Calculated properties

Σ5 (001) twist bicrystal of bcc Mo with W at the interface, substituting for Mo, 2.01 solute atoms per nm² / r²SCAN + Landauer transport (remark: this method missed its lab check on pure metals' clean boundaries; the solute hardly binds there; the solute's site lies off the boundary plane; may not be converged) / increase in resistance-area product over the clean boundary 0.020 fΩ m² / specific resistance 1.14 fΩ m² / 1 − T̄ (T̄ = mean electron transmission probability) 58.4 % / Landauer conductance divided by cross-sectional area 0.5140 ×10¹⁵ S/m²
Mg-decorated Σ11 (113)[1-10] STGB of FCC Cu, substituting for Cu, 3.14 solute atoms per nm² / r²SCAN + Landauer transport (remark: this method missed its lab check on pure metals' clean boundaries; may not be converged) / increase in resistance-area product over the clean boundary 0.0293 fΩ m² / specific resistance 0.0943 fΩ m² / 1 − T̄ (T̄ = mean electron transmission probability) 9.66 % / Landauer conductance divided by cross-sectional area 1.025 ×10¹⁵ S/m²